Relaxed structures from a DFT study of a single Ag adatom on graphene under 1.5% of biaxial tension

They can include metastable forms and reference structures, such as a clean host or a free molecule. Learned potentials proposed many of the starting structures, and made any amorphous part.

A clean slab (C50), relaxed in r2SCAN+rVV10:
50
Lattice="12.4586 0 0 6.2293 10.7895 0 0 0 15.5" pbc="T T F"
C 0 0 2
C 2.492 0 2
C 4.983 0 2
C 7.475 0 2
C 9.967 0 2
C 1.246 0.719 2
C 3.738 0.719 2
C 6.229 0.719 2
C 8.721 0.719 2
C 11.213 0.719 2
C 1.246 2.158 2
C 3.738 2.158 2
C 6.229 2.158 2
C 8.721 2.158 2
C 11.213 2.158 2
C 2.492 2.877 2
C 4.983 2.877 2
C 7.475 2.877 2
C 9.967 2.877 2
C 12.459 2.877 2
C 2.492 4.316 2
C 4.983 4.316 2
C 7.475 4.316 2
C 9.967 4.316 2
C 12.459 4.316 2
C 3.738 5.035 2
C 6.229 5.035 2
C 8.721 5.035 2
C 11.213 5.035 2
C 13.705 5.035 2
C 3.738 6.474 2
C 6.229 6.474 2
C 8.721 6.474 2
C 11.213 6.474 2
C 13.705 6.474 2
C 4.983 7.193 2
C 7.475 7.193 2
C 9.967 7.193 2
C 12.459 7.193 2
C 14.95 7.193 2
C 4.983 8.632 2
C 7.475 8.632 2
C 9.967 8.632 2
C 12.459 8.632 2
C 14.95 8.632 2
C 6.229 9.351 2
C 8.721 9.351 2
C 11.213 9.351 2
C 13.704 9.351 2
C 16.196 9.351 2

A clean slab (C50), relaxed in rev-vdW-DF2:
50
Lattice="12.5043 0 0 6.2522 10.8291 0 0 0 15.5569" pbc="T T F"
C 0 0 2.007
C 2.501 0 2.007
C 5.002 0 2.007
C 7.503 0 2.007
C 10.004 0 2.007
C 1.25 0.722 2.007
C 3.751 0.722 2.007
C 6.252 0.722 2.007
C 8.753 0.722 2.007
C 11.254 0.722 2.007
C 1.25 2.166 2.007
C 3.751 2.166 2.007
C 6.252 2.166 2.007
C 8.753 2.166 2.007
C 11.254 2.166 2.007
C 2.501 2.888 2.007
C 5.002 2.888 2.007
C 7.503 2.888 2.007
C 10.004 2.888 2.007
C 12.504 2.888 2.007
C 2.501 4.332 2.007
C 5.002 4.332 2.007
C 7.503 4.332 2.007
C 10.004 4.332 2.007
C 12.504 4.332 2.007
C 3.751 5.054 2.007
C 6.252 5.054 2.007
C 8.753 5.054 2.007
C 11.254 5.054 2.007
C 13.755 5.054 2.007
C 3.751 6.497 2.007
C 6.252 6.497 2.007
C 8.753 6.497 2.007
C 11.254 6.497 2.007
C 13.755 6.497 2.007
C 5.002 7.219 2.007
C 7.503 7.219 2.007
C 10.004 7.219 2.007
C 12.504 7.219 2.007
C 15.005 7.219 2.007
C 5.002 8.663 2.007
C 7.503 8.663 2.007
C 10.004 8.663 2.007
C 12.504 8.663 2.007
C 15.005 8.663 2.007
C 6.252 9.385 2.007
C 8.753 9.385 2.007
C 11.254 9.385 2.007
C 13.755 9.385 2.007
C 16.256 9.385 2.007

A clean slab (C50), relaxed in PBEsol:
50
Lattice="12.4784 0 0 6.2392 10.8066 0 0 0 15.5246" pbc="T T F"
C 0 0 2.003
C 2.496 0 2.003
C 4.991 0 2.003
C 7.487 0 2.003
C 9.983 0 2.003
C 1.248 0.72 2.003
C 3.744 0.72 2.003
C 6.239 0.72 2.003
C 8.735 0.72 2.003
C 11.231 0.72 2.003
C 1.248 2.161 2.003
C 3.744 2.161 2.003
C 6.239 2.161 2.003
C 8.735 2.161 2.003
C 11.231 2.161 2.003
C 2.496 2.882 2.003
C 4.991 2.882 2.003
C 7.487 2.882 2.003
C 9.983 2.882 2.003
C 12.478 2.882 2.003
C 2.496 4.323 2.003
C 4.991 4.323 2.003
C 7.487 4.323 2.003
C 9.983 4.323 2.003
C 12.478 4.323 2.003
C 3.744 5.043 2.003
C 6.239 5.043 2.003
C 8.735 5.043 2.003
C 11.231 5.043 2.003
C 13.726 5.043 2.003
C 3.744 6.484 2.003
C 6.239 6.484 2.003
C 8.735 6.484 2.003
C 11.231 6.484 2.003
C 13.726 6.484 2.003
C 4.991 7.204 2.003
C 7.487 7.204 2.003
C 9.983 7.204 2.003
C 12.478 7.204 2.003
C 14.974 7.204 2.003
C 4.991 8.645 2.003
C 7.487 8.645 2.003
C 9.983 8.645 2.003
C 12.478 8.645 2.003
C 14.974 8.645 2.003
C 6.239 9.366 2.003
C 8.735 9.366 2.003
C 11.231 9.366 2.003
C 13.726 9.366 2.003
C 16.222 9.366 2.003
